{"compound": "Au(111) slab, initially bare, with Cl surface coverage of 3.4 atoms per square nanometre", "system": "removal of one surface atom as Au(g), 0.87 nm² cell", "method": "RPBE//r2SCAN+rVV10", "remark": "not checked against measurements; an upper bound", "removal energy (at the easiest site found, with any ligands taken from the surface) [eV]": 2.32}
{"compound": "glassy InGaZnO4", "system": "Zn atom (bonded to 4 O; 2.84 Å from the defect) at an O vacancy holding one H (charge -1; as H on metal; the missing O was bonded to 1 In, 1 Ga and 1 Zn; nearest metals Zn at 1.7 Å, In at 1.9 Å, Ga at 2.3 Å, Ga at 2.6 Å and Ga at 3.1 Å)", "method": "LAK on r2SCAN geometries", "remark": "such values missed their lab check; a learned potential made the glass; it may ionize in a larger cell; metals trap two of the electrons, and in HSE06 such forms are almost never as stable as charge +1", "quadrupole coupling C_Q of ⁶⁷Zn [MHz]": 10.0}
{"compound": "amorphous Ga-Zn mixed oxide with a molar Ga-to-Zn ratio of 1:1", "system": "O atom (bonded to 1 Ga and 2 Zn; 2.62 Å from the defect) at an O vacancy holding one H (charge -1; as H on metal; the missing O was bonded to 2 Ga and 1 Zn; nearest metals Ga at 1.2 Å, Ga at 1.7 Å, Zn at 2.7 Å, Ga at 3.5 Å and Zn at 3.6 Å)", "method": "LAK on r2SCAN geometries", "remark": "such values missed their lab check; a learned potential made the glass; metals trap two of the electrons; the sign means little, as η is near 1", "quadrupole coupling C_Q of ¹⁷O [MHz]": -4.61}
{"compound": "adsorbate-free Cu(110)", "system": "gain peak (mostly the rock of CH3 bonded to N) in the infrared difference spectrum (after less before, reacting groups only, field normal to the surface, 20 cm-1 line width) of the step SiMe3(NMe2) → SiMe3* + NMe2*, 1.1 nm² cell", "method": "r2SCAN+rVV10", "remark": "not checked against measurements; the product may have lower forms", "infrared intensity gained (per cell, as that of one line of the same height) [km/mol]": 1.1}
{"compound": "rutile-type TiO2 with 1 Sc and 1 P substituted on the Ti sublattice per 16-formula-unit cell", "system": "lowest arrangement found, stress-free, space group Fmmm, the ideal rutile cell's axes a ≤ b, single domain at 0 K and fixed strain", "method": "DFT (LDA)", "remark": "the same calculation in r2SCAN+rVV10 missed its lab check; functionals disagree on whether it's polar; undoped rutile TiO2 comes out much too soft", "permittivity between fields of ±1 MV/cm (along c)": 213, "polarization induced by 1 MV/cm (along c) [μC/cm²]": 18.79, "energy density stored at 1 MV/cm (along c) [J/cm³]": 7.78}
{"compound": "amorphous In-Ga mixed oxide with a molar In-to-Ga ratio of 3:1", "system": "In atom (bonded to 5 O at 2.11 to 2.19 Å), defect-free, quenched sample 6", "method": "DFT-r2SCAN", "remark": "such values missed their lab check, which had only other elements; a learned potential made the glass", "quadrupole coupling C_Q of ¹¹⁵In [MHz]": 258, "field-gradient asymmetry η": 0.49}
{"compound": "the aqueous conversion of [ScCl2(OH)(H2O)3] (distorted octahedral, singlet) to [ScCl2(OH)(H2O)4] (pentagonal bipyramidal, singlet)", "system": "balanced by liquid water", "method": "ωB97M-V/SMD//B3LYP-D4 with no outer waters", "remark": "not checked against measurements", "standard Gibbs energy change at 25 °C [kJ/mol]": 28.1}
{"compound": "NiAl", "space_group": "Pm-3m", "system": "adsorbed atomic O on the (110) surface, unreconstructed, with the step along [1-11], on the vicinal (5 4 -1) surface with terraces 10.5 Å wide, one O per 9.9 Å of step, with O at the step, bonded to 1 Al of the step's edge, 1 Al of the step's foot and 1 Ni of the step's edge", "method": "r2SCAN+rVV10 on rescaled PBEsol geometries", "remark": "not checked against measurements", "energy relative to its best terrace site [eV]": -0.28}
{"compound": "reaction Ti(CH3)2Cp2(g) + 2/3 Si3H8(g) → TiSi2(s) + 4 CH3CCH(g) + 8/3 H2(g)", "method": "rev-vdW-DF2", "remark": "this method missed its lab check, putting depositions too far uphill", "electronic reaction energy [eV]": 5.70, "reaction free energy with each gas at 1 bar (200 °C) [eV]": 1.78, "reaction free energy with each gas at 1 bar (300 °C) [eV]": 1.04, "reaction free energy with each gas at 1 bar (400 °C) [eV]": 0.30}
{"compound": "H-precovered AlN(0001), reaction site excepted", "system": "reaction AlCH3(g) + NH2* → NH(AlH(CH3))* (insertion in a surface bond) at a surface Al atom, H on three top atoms in four, a neighbouring Al bears H, 1.00 nm² cell", "method": "transition-state theory on rev-vdW-DF2//r2SCAN+rVV10", "remark": "not checked against measurements; a lower path may exist; the path was followed in a higher electronic state; the surface has already gained unpaired spins; the surface rearranged as it relaxed", "log10 of the rate constant of crossing the barrier in s⁻¹ (from the adsorbed state, 1100 °C)": 11.4, "log10 of the rate constant of crossing the barrier in s⁻¹ (from the adsorbed state, 1350 °C)": 11.7, "log10 of the rate constant of crossing the barrier in s⁻¹ (from the adsorbed state, 1600 °C)": 11.9}
{"compound": "reaction Pt(CH3)2(CO)2(g) + 3 O3(g) → Pt(s) + 5/2 CO2(g) + 3 O2(g) + 3/2 CH4(g)", "method": "RPBE//rev-vdW-DF2", "remark": "this method missed its lab check, putting depositions too far uphill", "electronic reaction energy [eV]": -12.61, "reaction free energy with each gas at 1 bar (200 °C) [eV]": -14.17, "reaction free energy with each gas at 1 bar (300 °C) [eV]": -14.51, "reaction free energy with each gas at 1 bar (400 °C) [eV]": -14.83}
{"compound": "Al2O3/In0.5Ga0.5As(001) stack (cation-terminated substrate)", "system": "Ga atom (bonded to 1 F at 1.79 Å, 1 O at 1.89 Å and 2 As at 2.45 to 2.54 Å; bonded to the added F; 0.6 Å into the In0.5Ga0.5As from the interface) at a Ga dangling bond (backed by two As and one O) with added F (charge 0; 0.1 Å into the In0.5Ga0.5As from the interface) in a stack", "method": "HSE06 ΔSCF", "remark": "atoms' shifts narrowly missed their lab check; one small model of the interface; the alloy is an ordered stand-in", "core-level Ga 2p binding-energy shift (relative to the mean line inside the In0.5Ga0.5As without the defect) [eV]": 0.32}